First-principles data

ordered Mo₀.₅W₀.₅Al₅ [P321], superlattice, 2/2 stacking / DFT-PBEsol / θ_D^el: 599.1 K